DFT results

[r2SCAN] MnSnSe4, neutral Se vacancy (next to 1 Mn and 2 Sn) in a sheet, 36-atom cell, from the pure elements: defect formation energy = 0.7 eV
[MS0] orthorhombic Sc₃InGaN₅ (space group No. 44), (010) slab, 4.5 Å thick film (remark: doubtful: it includes the strain energy of another functional's geometry): surface energy σ = 1.0 J/m²
[HISS+SOC] monoclinic KCaBrI₂ (space group No. 11), (100) slab, 17.5 Å thick film: E_vac − E_CBM = 1.9 eV
[EAM (force field)] hexagonal ZrTa₂ (space group No. 194), (10-10) slab, 14.4 Å thick film: surface energy σ = 1.7 J/m²
[HSE06] tetragonal Ru₂IrSi₃ (space group No. 123), (110) slab, 8.3 Å thick film (remark: doubtful): mean density of states in a window of roughly ±0.2 eV centred on E_F = 0.161 states/eV per atom
[MACE-MPA-0 (machine-learned potential)] tetragonal La₂Ir₄AsP₃ (space group No. 115), neutral native Ir interstitial, 30-atom supercell, elemental reference states (remark: doubtful: the cell, or its vacuum, may be too small for this result): defect formation energy = 2.3 eV
[r2SCAN] tetragonal Yb₂NbAsO₈ (space group No. 119): aggregate shear-wave velocity V_S = 2.892 km/s, Debye temperature from elastic constants = 408.5 K
[r2SCAN] trigonal Hf₃GeCN (space group No. 164), Si incorporated on the Ge sublattice, 1 out of 6: mean density of states in a window of roughly ±0.4 eV centred on E_F = 0.290 states/eV per atom
[PBEsol] TaP (space group I41md), neutral C interstitial, 36-atom cell, Ta-rich (remark: doubtful): defect formation energy = 3.2 eV
[HSE06] Cu3NbS2Te2 (space group Cmm2), P substituting for S, 1 in 8: substitutional energy = 2.1 eV
[r2SCAN+D3(BJ)] MgCd3Sn2O6 (space group Pm): unit-cell parameter b = 3.321 angstrom, length of lattice vector c = 8.591 angstrom
[HSE06] triclinic Hf₂Zr₅TaON₇ (space group No. 1), long dopant–dopant distance (remark: doubtful: it includes the strain energy of another functional's geometry): pair interaction energy (negative = attractive) = 0.330 eV